surface-bound CH3CH2CH2 on aluminum-terminated θ-CuAl2(001) was studied in optB88-vdW//rev-vdW-DF2 (remark: the same calculation in rev-vdW-DF2 missed its lab check), where its formation energy referenced to gas-phase CH4 and H2 equals 1.34 eV.
Within optB88-vdW//rev-vdW-DF2, cyclo-CCCH2CH2CCHCHCH2 adsorbed on Rh(211) (remark: the same calculation in rev-vdW-DF2 missed its lab check) is found to have a formation energy referenced to gas-phase CH4 and H2 of 7.09 eV.